Simulation summary

Calculations on a surface O atom (bonded to 4 La; 0.8 Å below the adsorbate-free surface's top heavy atom) beside reacted HCOOH (split into CHO2 (on La) and H (on O)) on pristine (0001) facet of hexagonal-phase La2O3 (coverage 0.83 per nm²) with HSE06 ΔSCF on r2SCAN+rVV10 geometries (remark: its lab check passed, but had no case like this; the substrate's O line converged slowly; other products may be lower; a little less sure, as it converged slowly) yield a core-level O 1s binding-energy shift (relative to the substrate's own line) of -0.10 eV.